Simulation summary

* monoclinic Tl4I3Cl (space group Cm): r2SCAN+rVV10 average bond length from I to its 7 closest atoms 3.553 angstrom, average bond length from Cl to its 7 closest atoms 3.438 angstrom